First-principles data

HSE06 + one-dimensional multiphonon theory predicts that the Cuᵢ defect in sapphire (Al₂O₃) (overall spin moment 1 μB when the defect charge is 0, 0 μB when it is -1, metastable arrangement when it is -1) (remark: one charge is never the lowest (negative U); such values missed their lab check badly, and real capture can be far faster) has a σn(T = 300 K) for direct multiphonon capture of an electron at a defect of charge 0 of 2.7e-14 cm², a σn(T = 150 K) for direct multiphonon capture of an electron at a defect of charge 0 of 2.4e-14 cm², a σn(T = 450 K) for direct multiphonon capture of an electron at a defect of charge 0 of 3.1e-14 cm², a direct multiphonon electron capture coefficient at room temperature for the defect in charge state 0 of 5.2e-07 cm³/s and an apparent activation energy for thermally activated electron capture, from σn(T) near 300 K, capture at charge 0 of 0.01 eV.
DD-r²SCAN + one-dimensional multiphonon theory with HSE06 coupling predicts that the (C_{Si} + Hᵢ) complex in zinc-blende Si₀.₅Ge₀.₅ [F4̄3m] (atomically ordered alloy, net magnetization 1 μB/cell (q = 0), 0 μB/cell (q = -1), metastable structure at q = -1) (remark: the same atoms are lower as another defect; such values missed their lab check badly, and real capture can be far faster) has a σn(T = 300 K) for direct multiphonon capture of an electron at a defect of charge 0 of 4.1e-14 cm².
r²SCAN + one-dimensional multiphonon theory with HSE06 coupling gives the Cu_{Mg} defect in rock-salt MgO (total magnetic moment 2 μB for q = +1 and 1 μB for q = 0) (remark: from an extrapolated curve; other routes probably dominate; such values missed their lab check badly, and real capture can be far faster) a direct MPE hole capture cross section at room temperature (initial charge 0) of 2e-19 cm².
r²SCAN + one-dimensional multiphonon theory with HSE06 coupling gives the (Si_{N} + Hᵢ) complex in β-Si₃N₄ [P6₃/m] (N site in a shell of 3 Si, mean radius 1.74 Å, charge states +2 and +1 with net moments of 0 μB and 1 μB respectively, the +2 state being metastable) (remark: one charge is never the lowest (negative U); the pair isn't bound at some charges; such values missed their lab check badly, and real capture can be far faster) a direct MPE hole capture cross section at room temperature (initial charge +1) of 4.4e-19 cm².
HISS + one-dimensional multiphonon theory with HSE06 coupling gives the (Ca_{Ga} + V_{Ga}) complex in monoclinic Ga₂O₃ (first Ga site 4-coordinate by O, mean 1.84 Å, second Ga site 6-coordinate by O, mean 2.00 Å, spin-only moments 0 μB (charge -2) and 1 μB (charge -3), charge -2 in a higher-lying local minimum) (remark: one charge is never the lowest (negative U); may be a broken-symmetry spin state; the pair isn't bound at some charges; an unsure charge correction; the host also self-traps holes; from an extrapolated curve; other routes probably dominate; near or past the s-wave limit, so it only shows fast capture; such values missed their lab check badly, and real capture can be far faster) a direct MPE hole capture cross section at room temperature (initial charge -3) of 6.9e-15 cm².
HSE06 + one-dimensional multiphonon theory predicts that the (Sc_{Hf} + V_{O}) complex in monoclinic HfO₂ (O site in a shell of 4 Hf, mean radius 2.20 Å, charge states 0 and -1 with net moments of 1 μB and 0 μB respectively, the 0 state being metastable) (remark: such values missed their lab check badly, and real capture can be far faster) has a σn(T = 300 K) for direct multiphonon capture of an electron at a defect of charge 0 of 1.8e-16 cm², a σn(T = 150 K) for direct multiphonon capture of an electron at a defect of charge 0 of 1e-16 cm², a σn(T = 450 K) for direct multiphonon capture of an electron at a defect of charge 0 of 3.1e-16 cm², a direct multiphonon electron capture coefficient at room temperature for the defect in charge state 0 of 1.7e-09 cm³/s and an apparent activation energy for thermally activated electron capture, from σn(T) near 300 K, capture at charge 0 of 0.03 eV.
HSE06 + one-dimensional multiphonon theory gives the (Ca_{Ga} + Cd_{Ga}) complex in wurtzite GaN [P6₃mc] (total magnetic moment 1 μB for q = +1 and 0 μB for q = 0) (remark: the spin is unsure; may be a broken-symmetry spin state; such values missed their lab check badly, and real capture can be far faster) a direct MPE hole capture cross section at room temperature (initial charge 0) of 5.7e-15 cm², a direct MPE hole capture cross section at 150 K (initial charge 0) of 5.4e-15 cm², a direct MPE hole capture cross section at 450 K (initial charge 0) of 6.4e-15 cm², a hole trapping coefficient at room temperature via direct multiphonon emission, trap charge state 0 prior to capture of 5.8e-08 cm³/s and an Ea of the hole-capture cross-section σp(T) around 300 K (initial charge state q = 0) of 0.01 eV.
r²SCAN + one-dimensional multiphonon theory with HSE06 coupling predicts that As on O's site in monoclinic ZrO2 [P21/c] (on the O site with 3 Zr neighbours at a mean 2.09 Å, net spin 1 μB at charge 0 and 0 μB at charge -1) (remark: it has rearranged away from the named sites; one charge is never the lowest (negative U); the host also self-traps holes; from an extrapolated curve; other routes probably dominate; such values missed their lab check badly, and real capture can be far faster) has a direct MPE hole capture cross section at room temperature (initial charge -1) of 3e-23 cm².
HSE06 + one-dimensional multiphonon theory predicts that the (C_{Ge} + N_{Ge}) complex in diamond-cubic Ge (overall spin moment 0 μB when the defect charge is -1, 1 μB when it is -2, metastable arrangement when it is -1) (remark: it has rearranged away from the named sites; one charge is never the lowest (negative U); depends on the cell's size; other routes probably dominate; such values missed their lab check badly, and real capture can be far faster) has a σn(T = 300 K) for direct multiphonon capture of an electron at a defect of charge -1 of 7.8e-18 cm², a σn(T = 150 K) for direct multiphonon capture of an electron at a defect of charge -1 of 8.8e-20 cm², a σn(T = 450 K) for direct multiphonon capture of an electron at a defect of charge -1 of 4.4e-17 cm², a direct multiphonon electron capture coefficient at room temperature for the defect in charge state -1 of 2e-10 cm³/s and an apparent activation energy for thermally activated electron capture, from σn(T) near 300 K, capture at charge -1 of 0.13 eV.
DD-r²SCAN + one-dimensional multiphonon theory with HSE06 coupling predicts that the Sb_{Si} defect in orthorhombic Si₂N₂O [Cmc2₁] (overall spin moment 1 μB when the defect charge is -2, 0 μB when it is -3, metastable arrangement when it is -2) (remark: one charge is never the lowest (negative U); the same atoms are lower as another defect; the repulsion is overstated; such values missed their lab check badly, and real capture can be far faster) has a σn(T = 300 K) for direct multiphonon capture of an electron at a defect of charge -2 of 2.9e-21 cm².
r²SCAN + one-dimensional multiphonon theory with HSE06 coupling gives the O_{C} defect in cubic diamond (C) (total magnetic moment 1 μB for q = -1 and 0 μB for q = -2) (remark: one charge would lose its carrier to a band; such values missed their lab check badly, and real capture can be far faster) a σn(T = 300 K) for direct multiphonon capture of an electron at a defect of charge -1 of 5e-24 cm².
r²SCAN + one-dimensional multiphonon theory with HSE06 coupling predicts that Ge on Si's site next to Sn on Si's site in alpha-quartz SiO2 [P3221] (net spin 0 μB at charge 0 and 1 μB at charge -1) (remark: the same atoms are lower as another defect; one vibration describes it poorly; near or past the s-wave limit, so it only shows fast capture; such values missed their lab check badly, and real capture can be far faster) has a σn(T = 300 K) for direct multiphonon capture of an electron at a defect of charge 0 of 4.4e-13 cm².
HISS + one-dimensional multiphonon theory with HSE06 coupling gives the (S_{C} + Nᵢ) complex in 4H-SiC (at a hexagonal (h) C lattice site, total spin moment 1 μB in the 0 charge state and 0 μB in the -1 charge state, a metastable rather than ground state in the -1 charge state) (remark: one charge is never the lowest (negative U); such values missed their lab check badly, and real capture can be far faster) a σn(T = 300 K) for direct multiphonon capture of an electron at a defect of charge 0 of 6.8e-15 cm².
HISS + one-dimensional multiphonon theory with HSE06 coupling gives the (Sn_{Si} + Cuᵢ) complex in diamond cubic Si [Fd3̄m] (total magnetic moment 0 μB for q = +1 and 1 μB for q = 0) (remark: depends on the cell's size; from an extrapolated curve; other routes probably dominate; such values missed their lab check badly, and real capture can be far faster) a σn(T = 300 K) for direct multiphonon capture of an electron at a defect of charge +1 of 9.2e-15 cm².
DD-r²SCAN + one-dimensional multiphonon theory with HSE06 coupling gives the As_{N} defect in wurtzite AlN (total magnetic moment 1 μB for q = +3 and 2 μB for q = +2) (remark: the spin is unsure; one vibration describes it poorly; the repulsion is overstated; such values missed their lab check badly, and real capture can be far faster) a direct MPE hole capture cross section at room temperature (initial charge +2) of 1.9e-20 cm².
DD-r²SCAN + one-dimensional multiphonon theory with HSE06 coupling predicts that the Sc_{Zn} defect in zinc-blende ZnS (total magnetic moment 0 μB for q = +1 and 1 μB for q = 0) (remark: other routes probably dominate; such values missed their lab check badly, and real capture can be far faster) has a σn(T = 300 K) for direct multiphonon capture of an electron at a defect of charge +1 of 2.1e-20 cm².
r²SCAN + one-dimensional multiphonon theory with HSE06 coupling predicts that the Ni_{Al} defect in rhombohedral AlLaO₃ [R3̄c] (total magnetic moment 1 μB for q = 0 and 2 μB for q = -1) (remark: other routes probably dominate; such values missed their lab check badly, and real capture can be far faster) has a σn(T = 300 K) for direct multiphonon capture of an electron at a defect of charge 0 of 1e-24 cm².
HSE06 + one-dimensional multiphonon theory gives the (Si_{Ga} + V_{In}) complex in monoclinic ZnGaInO₄ [P2/m] (ordered cation arrangement, at the In site with 6 O nearest neighbours, mean distance 2.19 Å, net magnetization 1 μB in charge state -1 and 0 μB in charge state -2) (remark: such values missed their lab check badly, and real capture can be far faster) a σn(T = 300 K) for direct multiphonon capture of an electron at a defect of charge -1 of 3.7e-18 cm², a σn(T = 150 K) for direct multiphonon capture of an electron at a defect of charge -1 of 7e-19 cm², a σn(T = 450 K) for direct multiphonon capture of an electron at a defect of charge -1 of 8.1e-18 cm², a direct multiphonon electron capture coefficient at room temperature for the defect in charge state -1 of 8.7e-11 cm³/s and an apparent activation energy for thermally activated electron capture, from σn(T) near 300 K, capture at charge -1 of 0.06 eV.
HSE06 + one-dimensional multiphonon theory predicts that the (Mg_{In} + V_{In}) complex in bixbyite In₂O₃ (In sites: CN = 6 to O, d_avg = 2.18 Å, and CN = 6 to O, d_avg = 2.19 Å, M = 4 μB (q = +2), 3 μB (q = +1)) (remark: the same atoms are lower as another defect; from an extrapolated curve; other routes probably dominate; such values missed their lab check badly, and real capture can be far faster) has a σn(T = 300 K) for direct multiphonon capture of an electron at a defect of charge +2 of 1.1e-17 cm², a σn(T = 150 K) for direct multiphonon capture of an electron at a defect of charge +2 of 1.4e-18 cm², a σn(T = 450 K) for direct multiphonon capture of an electron at a defect of charge +2 of 5e-17 cm², a direct multiphonon electron capture coefficient at room temperature for the defect in charge state +2 of 2.8e-10 cm³/s and an apparent activation energy for thermally activated electron capture, from σn(T) near 300 K, capture at charge +2 of 0.10 eV.
HISS + one-dimensional multiphonon theory with HSE06 coupling gives the As_{Ga} defect in zinc-blende GaP [F4̄3m] (total magnetic moment 0 μB for q = +2 and 1 μB for q = +1) (remark: the same atoms are lower as another defect; other routes probably dominate; depends on where the coupling is taken; such values missed their lab check badly, and real capture can be far faster) a direct MPE hole capture cross section at room temperature (initial charge +1) of 1.3e-24 cm².
r²SCAN + one-dimensional multiphonon theory with HSE06 coupling predicts that the Si_{La} defect in hexagonal La₂O₃ [P3̄m1] (overall spin moment 1 μB when the defect charge is 0, 0 μB when it is -1, metastable arrangement when it is -1) (remark: one charge is never the lowest (negative U); depends on the cell's size; from an extrapolated curve; such values missed their lab check badly, and real capture can be far faster) has a σn(T = 300 K) for direct multiphonon capture of an electron at a defect of charge 0 of 2.2e-16 cm².
HISS + one-dimensional multiphonon theory with HSE06 coupling predicts that the Pb_{Zn} defect in wurtzite ZnO (total magnetic moment 0 μB for q = +2 and 1 μB for q = +1) (remark: other routes probably dominate; such values missed their lab check badly, and real capture can be far faster) has a direct MPE hole capture cross section at room temperature (initial charge +1) of 2.8e-21 cm².
HSE06 + one-dimensional multiphonon theory predicts that the N_{O} defect in anatase TiO₂ (overall spin moment 2 μB when the defect charge is +3, 1 μB when it is +2, metastable arrangement when it is +3) (remark: one charge is never the lowest (negative U); one vibration describes it poorly; other routes probably dominate; depends on where the coupling is taken; such values missed their lab check badly, and real capture can be far faster) has a σn(T = 300 K) for direct multiphonon capture of an electron at a defect of charge +3 of 1.1e-17 cm², a σn(T = 150 K) for direct multiphonon capture of an electron at a defect of charge +3 of 1.1e-17 cm², a σn(T = 450 K) for direct multiphonon capture of an electron at a defect of charge +3 of 1.3e-17 cm², a direct multiphonon electron capture coefficient at room temperature for the defect in charge state +3 of 1.3e-10 cm³/s and an apparent activation energy for thermally activated electron capture, from σn(T) near 300 K, capture at charge +3 of 0.01 eV.
r²SCAN + one-dimensional multiphonon theory with HSE06 coupling predicts that the Ge_{Y} defect in C-type Y₂O₃ (on Y bonded to 6 O at 2.28 Å on average, magnetization 1 μB per cell at charge 0 and 0 μB per cell at charge -1) (remark: one charge is never the lowest (negative U); one vibration describes it poorly; the host also self-traps holes; other routes probably dominate; such values missed their lab check badly, and real capture can be far faster) has a direct MPE hole capture cross section at room temperature (initial charge -1) of 2.5e-17 cm².
DD-r²SCAN + one-dimensional multiphonon theory with HSE06 coupling gives the (V_{O} + Hᵢ) complex in ordered Hf₀.₅Zr₀.₅O₂ [Pc] (1Hf+2Zr-coordinated O site (mean 2.11 Å), net spin polarization 0 μB in the +1 charge state and 1 μB in the 0 charge state) (remark: one charge is never the lowest (negative U); from an extrapolated curve; near or past the s-wave limit, so it only shows fast capture; such values missed their lab check badly, and real capture can be far faster) a σn(T = 300 K) for direct multiphonon capture of an electron at a defect of charge +1 of 2.1e-13 cm².
r²SCAN + one-dimensional multiphonon theory with HSE06 coupling gives In on P's site in zinc-blende InP [F-43m] (net spin 2 μB at charge +2 and 3 μB at charge +1) (remark: the spin is unsure; such values missed their lab check badly, and real capture can be far faster) a direct MPE hole capture cross section at room temperature (initial charge +1) of 2.1e-16 cm².
HISS + one-dimensional multiphonon theory with HSE06 coupling gives the Ni_{Sn} defect in rutile SnO₂ (overall spin moment 0 μB when the defect charge is 0, 1 μB when it is -1, metastable arrangement when it is -1) (remark: a lower electronic state was found; from an extrapolated curve; depends on where the coupling is taken; such values missed their lab check badly, and real capture can be far faster) a σn(T = 300 K) for direct multiphonon capture of an electron at a defect of charge 0 of 5.7e-21 cm².
r²SCAN + one-dimensional multiphonon theory with HSE06 coupling predicts that a vacancy of Se in 2H-WSe2 [P63/mmc] (net spin 0 μB at charge 0 and 1 μB at charge -1) (remark: from an extrapolated curve; such values missed their lab check badly, and real capture can be far faster) has a σn(T = 300 K) for direct multiphonon capture of an electron at a defect of charge 0 of 3.1e-15 cm².
r²SCAN + one-dimensional multiphonon theory with HSE06 coupling predicts that the Nᵢ defect in ZB GaAs (overall spin moment 0 μB when the defect charge is +1, 1 μB when it is 0, metastable arrangement when it is +1) (remark: one charge would lose its carrier to a band; such values missed their lab check badly, and real capture can be far faster) has a direct MPE hole capture cross section at room temperature (initial charge 0) of 2.8e-17 cm².